Calculated properties

K6CrSbTe3 (P63mc) by r2SCANh -> theoretical VBM–CBM gap 0.00 eV
ordered Cd₀.₅Zn₀.₅Cl₂ (P2₁/m, #11) by r2SCAN+rVV10 -> density 3.67 g cm⁻³, decomposition energy (negative if stable) 17 meV/atom, cohesion energy 2.79 eV per atom
KTiO₂ (I4̄2d, #122) by r2SCAN+U -> density 3.12 g cm⁻³, decomposition energy (negative if stable) 92 meV/atom
Li₂NiH₇ (Fm3̄m, #225) by r2SCAN -> density 2.13 g cm⁻³, decomposition energy (negative if stable) 217 meV/atom, cohesion energy 2.44 eV per atom, Fermi-level density of states 0.11 per eV per atom